Computed values

DFT-HSE06 predicts that TiMoSi₃C₅ [P3m1] has an electronic DOS in a window of about ±0.4 eV centered on the Fermi energy of 0.225 states/eV per atom. DFT-PBEsol gives V₂GeO₆ [C2/m] (remark: without LO-TO splitting) a highest-frequency Γ mode without LO–TO splitting of 789 cm-1. DFT-r2SCAN gives the (100) surface of Fr2SnI4 [I4/mmm] (15.3 Å film) a specific surface energy of 0.06 J/m². DFT (LDA) gives neutral V_O (site 1 of 3) in SrIrZnO₅ [C2/c] (supercell of 32 atoms) an electronic DOS in a window of about ±0.4 eV centered on the Fermi energy of 0.593 states/eV per atom, a net spin magnetisation per cell of 0.005 μ_B and a highest spin moment of any atom of 0.001 μ_B. MACE-MPA-0+D3(BJ) (machine-learned potential) gives SnGe₂SiTe₄S₄ [P2] a transverse sound velocity v_t of the polycrystalline aggregate of 1.724 km s⁻¹ and a Debye temperature from elastic wave velocities of 187.8 K. vdW-DF3-opt2 predicts that a neutral Ge-on-Ag antisite in BaMg2AgGe [I4mm] (25-atom cell) has an electronic DOS in a window of about ±0.4 eV centered on the Fermi energy of 0.391 states/eV per atom. DFT-HSE06 gives a neutral F interstitial in VTaO4 [C2/m] (36-atom cell) a calculated widest gap in the density of states around E_F of 2.257 eV, a calculated highest occupied to lowest unoccupied eigenvalue gap of 2.257 eV, a net spin magnetisation per cell of 11 μ_B and a highest spin moment of any atom of 1.616 μ_B. HSEsol predicts that Nb₄N₅ [I4/m] has an electronic DOS in a window of about ±0.4 eV centered on the Fermi energy of 0.158 states/eV per atom. DFT-r2SCAN gives Ni₃Cu₃S₈ [R3̄m] an a of 6.776 Å and a unit cell dimension c of 16.58 Å. DFT-HSE06 gives Sc₃HfC₂S₂ [P3m1] an electronic DOS in a window of about ±0.4 eV centered on the Fermi energy of 0.218 states/eV per atom. DFT-PBEsol gives TiRhCoZn [F4̄3m] a formation energy of -0.56 eV atom⁻¹. r²SCAN+D3(BJ) gives a two-dimensional (2D) nanosheet of InSbTe₃ [Pnma] (2-layer stack) a cleavage energy E_cl of 0.28 J/m². DFT-PBEsol predicts that a (110) film of Ba3Pd2Ge4 (about 8 Å thick (on the ordered crystal's own axes), with Pt for the outermost Pd) has an electronic DOS in a window of about ±0.2 eV centered on the Fermi energy of 0.638 states/eV per atom. HSE06+D3(BJ) gives Ag_Sb (3-fold site) in Sb₂AsS₂ [C2/m] (on 1 of 12 sublattice sites) a calculated widest gap in the density of states around E_F of 0.235 eV and a calculated highest occupied to lowest unoccupied eigenvalue gap of 0.235 eV. DFT-HSE06 gives a neutral Ru-on-Ti antisite (site 2 of 2) in Ti3WRu4 [R-3m] (32-atom cell) an electronic DOS in a window of about ±0.4 eV centered on the Fermi energy of 0.354 states/eV per atom. SevenNet-0 (machine-learned potential) predicts that orthorhombic-I ZrO2 [Pbca] has a formation energy of -3.36 eV atom⁻¹. Measurements on ZrO2 (phase not stated) find a formation enthalpy of -1095 kJ/mol, or -3.782 eV/atom (298 K).